Simulation summary

Calculations on a surface Cu atom (bonded to 9 Cu, and to N of the adsorbate; 0.2 Å above the adsorbate-free surface's top heavy atom) beside intact adsorbed HNEtMe on pristine copper (111) substrate (coverage 1.14 per nm²) with RPBE ΔSCF on r2SCAN+rVV10 geometries (remark: its lab check passed, but had no case like this) yield a Cu 2p3/2 binding energy (referenced to the Fermi level, calibrated to one measured line) of 932.49 eV and a Cu 2p3/2 BE shift from the substrate signal of -0.32 eV.